Simulation summary

According to DFT-PBEsol, the neutral O vacancy (VO) (site 2 of 4) in Mg<sub>3</sub>Zn<sub>4</sub>O<sub>7</sub> [C2] (pure-element reservoirs, 28-atom supercell) has a defect formation energy of 4.3 eV.
According to DFT (LDA), a neutral Sb vacancy (site 7 of 8) in InGa6AlSb8 [P1] (32-atom cell, from the pure elements) (remark: doubtful: it includes the strain energy of another functional's geometry) has a defect formation energy of 3.1 eV.
According to hybrid DFT (HSE06), the (001) surface of Y3Au4Ga2 [C2/m] (7.7 Å film) has a computed band gap of 0.0 eV.
According to hybrid DFT (HSE06), Sc<sub>4</sub>AuSe<sub>3</sub> [P2/c] has a density of states within about 0.4 eV of the Fermi level of 0.405 states/eV per atom.
According to MACE-MPA-0 (machine-learned potential), an In-for-Al substitution (InAl) in YAlGeO<sub>5</sub> [Pbam] (site fraction 1/4) has a substitution energy of 4.9 eV.
According to r2SCAN+rVV10, a neutral Te-on-S antisite (site 3 of 3) in Pd4Te5S3 [P3m1] (36-atom cell, from the pure elements) has a defect formation energy of -0.4 eV.
According to DFT-PBEsol, Ga substituting for Ge (4-fold site) in Sr2MgAu4Ge3 [C222] (1 in 9) has a density of states within about 0.4 eV of the Fermi level of 0.434 states/eV per atom.
At the AM05 level, a neutral Hg vacancy in MgSn2HgTe4 [P2/m] (32-atom cell) shows a density of states within about 0.4 eV of the Fermi level of 0.294 states/eV per atom.
At the DFT-PBEsol level, the neutral La vacancy (VLa) in La<sub>2</sub>PoH<sub>4</sub> [R-3m] (pure-element reservoirs, 49-atom supercell) shows a defect formation energy of 6.6 eV.
At the r2SCAN+D3(BJ)-ATM+SOC level, a Hf-for-Nb substitution (HfNb) in A15 Nb<sub>3</sub>Sn [Pm-3n] (site fraction 1/24) shows a density of states within about 0.4 eV of the Fermi level of 1.081 states/eV per atom.
According to BEEF-vdW, CoPt [P21/m] has a computed band gap of 0.0 eV. As measured, CoPt (P4/mmm) has a band gap of 0 eV (metallic, no gap).
At the DFT-PBEsol level, SrMg<sub>2</sub>Rh [R3m] shows an elastic Debye temperature of 234.4 K.
According to WC, a film, in (010) orientation, of Pt<sub>5</sub>In (~8 Å thick ({110} of the parent cubic lattice)) has a computed band gap of 0.0 eV.
At the hybrid DFT (HSE06) level, the (100) surface plane of Li<sub>2</sub>HgHF<sub>6</sub> [C2/m] (11.2 Å thick film) (remark: doubtful: the gap is so narrow that the bands may be crossed or inverted) shows a computed smallest direct gap of 0.065 eV.
At the DFT (r2SCAN) level, the (100) surface plane of weissbergite (TlSbS<sub>2</sub>) (8.6 Å thick film) shows an ionization potential of 5.2 eV.
At the hybrid DFT (HSE06) level, a neutral H interstitial (H<sub>i</sub>) in Li<sub>2</sub>HfF<sub>6</sub> [P-31m] (supercell size: 27 atoms) (remark: doubtful: the cell, or its vacuum, may be too small for this result) shows a largest shift of a host atom of 0.413 Å.
At the optB88-vdW level, the (100) surface plane of ZrTaSi [P4/nmm] (7.6 Å thick film) shows a work function of 4.2 eV.
According to hybrid DFT (HSE06), Li<sub>3</sub>PS<sub>4</sub> [I-42m] has a computed band gap of 4.1 eV.
According to DFT (LDA), a Si-for-As substitution (SiAs) (next to 1 Al and 3 Ga) in Ga<sub>3</sub>Al<sub>3</sub>P<sub>2</sub>As<sub>4</sub> [Pmm2] (25% Si doping) has a computed gap between filled and empty levels of 0.000 eV.
According to hybrid DFT (HSE06), a neutral La vacancy (9-fold site) in La8Sn5P [I-4] (28-atom cell, from the pure elements) (remark: doubtful: it includes the strain energy of another functional's geometry) has a defect formation energy of 2.6 eV.
According to BEEF-vdW, the neutral N vacancy (VN) (site 2 of 2) in Sc<sub>2</sub>N [R-3m] (N-rich limit, 24-atom supercell) (remark: doubtful: it includes the strain energy of another functional's geometry) has a defect formation energy of 4.2 eV.
At the DFT-PBEsol level, the (010) surface of Ag2Cu7Al3 [Imm2] (16.6 Å film) shows a surface energy of 1.9 J/m².
At the M06-SX level, a W-for-Hf substitution (WHf) (13-fold site) in Hf<sub>5</sub>Te<sub>4</sub> [I4/m] (site fraction 1/15) shows a density of states within about 0.4 eV of the Fermi level of 0.347 states/eV per atom.
According to DFT (r2SCAN), the (11-20) surface plane of Ta<sub>4</sub>Mo<sub>3</sub> [R3m] (4.5 Å thick film) has a mean distance to the nearest neighbour of 2.596 Å, a distance between the film's outermost nuclei of 2.382 Å and a shortest distance between two atoms of 2.486 Å.